When orthorhombic In4GaBAs6 in C222, no. 21 is calculated with HSE06, the calculated band gap is 0.43 eV.

We ran PBEsol on trigonal SrCa2Te3 in P-3m1, no. 164 and found that its volume is 32.8 Å³ per atom.

When trigonal MgZn2S3 in P3m1, no. 156 is calculated with HSE06, the calculated smallest direct gap is 3.563 eV.

When HfZrO4 in Pmmn (2 + 2 superlattice) is calculated with AK13, the mean electronic relative permittivity is 4.855 and the long-wavelength refractive index (mean over directions) is 2.203.

We ran N12-SX on rhombohedral ScAgSe2 in R3m, no. 160 and found that its calculated smallest direct gap is 2.406 eV.

When CdZnSn in P63mc is calculated with PET-MAD-S 1.6 (machine-learned potential) (remark: without LO-TO splitting), the highest zone-center phonon is 155 cm⁻¹.

We ran rVV10 on monoclinic PbHgBr2I2 in C2/m, no. 12 (remark: without LO-TO splitting) and found that its highest zone-center phonon is 120 cm⁻¹.

We ran r²SCAN on AlB4N5 in I-4m2 (-0.75% biaxial strain in the (001) plane) and found that its energy relative to the unstrained cell is 1.786 meV/atom and its mean in-plane stress, positive in tension is -5.767 GPa.

When monoclinic BaHfP2O8 in C2/m, no. 12 (+1.5% strain applied along the [001] axis) is calculated with PET-OMat-S (machine-learned potential), the volume is 15.5 Å³ per atom.

We ran LDA on rhombohedral CdGaBiTe in R3m, no. 160 (using the CdAlBiTe cell parameters) and found that its density of states within about 0.2 eV of the Fermi level is 0.038 states/eV per atom.

When tetragonal TiAu2Cu in P4mm, no. 99 is calculated with r²SCAN, the density is 13.22 g/cm³, the mean distance to the nearest neighbour is 2.692 Å, the lattice constant a is 3.265 Å, the lattice constant c is 5.955 Å and the mean distance from the Ti site to its 12 nearest neighbours is 2.863 Å.

We ran HSE06 on monoclinic Fe2Al3Ga in C2, no. 5 (biaxially strained by -0.5% in the (001) plane) and found that its calculated band gap is 0.66 eV.

When rhombohedral CdZn3Se4 in R3m, no. 160 (biaxially strained by -1.2% in the (11-20) plane) is calculated with HSE06, the lowest optical phonon at the zone centre (negative if imaginary) is 34.29 cm⁻¹.

We ran r²SCAN on rhombohedral LuInS2 in R3m, no. 160 and found that its formation energy is -1.59 eV per atom.

We ran PET-OMat-S+D3(BJ) (machine-learned potential) on MgTiRhTl in F-43m and found that its volume is 16.6 Å³ per atom.

We ran HSE06 on Ta2Li in P21/m (at 15 GPa) and found that its lowest optical phonon at the zone centre (negative if imaginary) is 66.14 cm⁻¹.

We ran PBEsol on HSE06 bands + spin-orbit coupling on rhombohedral CsNa2P in R3m, no. 160 and found that its electron mobility at 300 K (mean over directions) is 284.9 cm²/(V s), its electron mobility at 300 K (in the basal plane) is 297.1 cm²/(V s) and its electron mobility at 300 K (along c) is 260.5 cm²/(V s).

When tetragonal Cd2ZnSeTe2 in I-4m2, no. 119 is calculated with LAK, the calculated smallest direct gap is 1.116 eV.

We ran r²SCAN+rVV10 on trigonal AcCuTeO6 in P312, no. 149 and found that its calculated band gap is 1.11 eV.

We ran PET-MAD-S 1.6 (machine-learned potential) on monoclinic IrSiSe in P21/c, no. 14 and found that its bulk modulus is 142 GPa.

When trigonal RbMgBiCl6 in P312, no. 149 is calculated with r²SCAN, the electron effective mass is 1.38 electron masses.

When orthorhombic Al2Sn2Se3S in Fmm2, no. 42 (-1.5% strain applied along the [010] axis) is calculated with PBEsol, the volume is 24.7 Å³ per atom.

We ran OFR2 on hexagonal LaAuSn in P63mc, no. 186 (biaxially strained by -1% in the (0001) plane) and found that its energy relative to the unstrained cell is 2.760 meV/atom and its mean in-plane stress, positive in tension is -1.448 GPa.

When cubic Ti6CuPd in Pm-3, no. 200 is calculated with rev-vdW-DF2, the formation energy is -0.21 eV per atom.

We ran PBEsol on Heusler ScPd2In in Fm-3m, no. 225 and found that its density of states within about 0.2 eV of the Fermi level is 0.491 states/eV per atom and its mean Fermi velocity is 6.412 10⁵ m/s.

When tetragonal HfPdNi2Ge2 in P4mm, no. 99 (biaxially strained by +2% in the (001) plane) is calculated with HISS+SOC, the calculated band gap is 0.00 eV.

When cubic CrCu3Te4 in P-43m, no. 215 is calculated with HISS, the calculated band gap is 0.00 eV.

We ran r²SCAN on orthorhombic Cd2PtAg in Pmmm, no. 47 and found that its transverse speed of sound in a polycrystal is 1.594 km/s and its elastic Debye temperature is 205.0 K.

We ran PET-MAD-S 1.6 (machine-learned potential) on tetragonal ZrMo2N in P4/nmm, no. 129 and found that its shear modulus (Hill average) is 120.8 GPa, its Young's modulus (Hill average) is 305.8 GPa, its elastic constant C11 is 382.0 GPa, its elastic constant C12 is 147.1 GPa, its elastic constant C13 is 131.3 GPa and its elastic constant C33 is 376.4 GPa.

When rhombohedral MgBi2HfO6 in R3, no. 146 is calculated with MS0, the calculated smallest direct gap is 3.416 eV.

When rhombohedral Y2N in R-3m, no. 166 is calculated with PBEsol+U, the calculated band gap is 0.00 eV.

When tetragonal ZrTi2Ga4 in I4/mmm, no. 139 is calculated with HSE06, the density of states within about 0.2 eV of the Fermi level is 0.462 states/eV per atom.